DFT results

## Cd$_4$Pt in Ccce
HSE06 hybrid DFT results
remark: doubtful: it includes the strain energy of another functional's geometry
ΔE$_f$: -0.1 eV atom⁻¹

## GaPtLaSi in Cmcm
optB88-vdW results
ΔE$_f$: -0.9 eV atom⁻¹

## CaZrSeO6 in P312
DFT (PBEsol) results
ΔE$_f$: -2.2 eV atom⁻¹

## In7PBi4Sb2 in R3m
DFT (PBEsol) results
ΔE$_f$: 0.0 eV atom⁻¹

## K2TcFCl5 in I4mm
r²SCAN+SOC results
ΔE$_f$: -1.7 eV atom⁻¹

## VFeCoPd in Pmmm
PET-OMat-S (machine-learned potential) results
ΔE$_f$: -0.1 eV atom⁻¹

## SnSTe in P3m1
HSE06 hybrid DFT results
remark: doubtful: it includes the strain energy of another functional's geometry
ΔE$_f$: -0.2 eV atom⁻¹

## Mo$_2$Ti$_2$C$_3$ in R-3m
r²SCAN+D3(BJ) results
ΔE$_f$: -0.4 eV atom⁻¹

## Mg2Ni2Ga3 in C2/m
r2SCAN meta-GGA results
ΔE$_f$: -0.4 eV atom⁻¹

## In$_3$AgAu$_2$Y$_2$Ca in Ima2
r2SCAN meta-GGA results
ΔE$_f$: -0.7 eV atom⁻¹

## Ru$_5$Ta$_4$ in I4/mmm
DFT (PBEsol) results
ΔE$_f$: -0.2 eV atom⁻¹

## CBrN in R3m
r²SCAN+rVV10 results
ΔE$_f$: 0.4 eV atom⁻¹
observed: CBrN (Pmmn): formation enthalpy 33.58 kcal/mol (298 K)